First-principles data

formula & case & functional & remark & per-atom atomization energy of the supported cluster, to free atoms and the bare surface [eV] \\
\hline
a 3-atom Sn cluster on hydroxylated α-Al2O3(0001), with 15.3 bridging OH per nm² & lowest form found, unreacted with the surface & DFT (PBEsol) & the same calculation in r2SCAN+rVV10 missed its lab check; the program warned about an electronic state & 2.30 \\